First-principles data

Task: estimate the ωB97M-V/SMD//B3LYP-D4 with no outer waters result for the [TiF₂(H₂O)₄]²⁺ complex in water (octahedral, singlet).
Answer: Ti IAO atomic charge 1.70 e, average IAO charge per F ligand -0.40 e, average IAO charge per water ligand 0.27 e and maximum hydrogen IAO charge 0.469 e

Task: estimate the ωB97M-V/SMD//B3LYP-D4 with no outer waters result for aqueous [Ti(H3SiO4)(OH)3(H2O)2] (distorted octahedral, singlet, ligand bound by 1 O, protonated at O ×3; ligand, in any protonation state: silicate).
Answer: Ti IAO atomic charge 1.48 e, partial charge of the coordinated H₃SiO₄ group in the intrinsic atomic orbital basis -0.51 e, average OH ligand charge (IAO) -0.40 e, average IAO charge per water ligand 0.12 e and maximum hydrogen IAO charge 0.434 e